DFT results

[vdW-DF2] Cu5InF8 in I-4 (remark: doubtful: it relaxed to a cell whose proportions differ from the given one's by over 8%): cell volume per atom = 13.5 Å3/atom
[DFT-r2SCAN] tetragonal ZnTl2Cl2 in I4/mmm: mean high-frequency relative permittivity = 4.239, orientationally averaged refractive index in the long-wavelength limit = 2.059
[MACE-MPA-0 (machine-learned potential)] tetragonal Ti3RuAl2 in P4/mmm: single-crystal elastic constant C44 = 71.43 GPa, Poisson's ratio (Hill) = 0.317, longitudinal sound speed in the polycrystalline material = 5.922 km s⁻¹, transverse elastic wave velocity in the polycrystal = 3.066 km s⁻¹, Debye temperature from elastic constants = 406.6 K
[BEEF-vdW] orthorhombic Sr5Se4Te in Immm, +1.2% [001] uniaxial strain: strain energy = 0.789 meV atom⁻¹, uniaxial stress (tension positive) = 0.665 GPa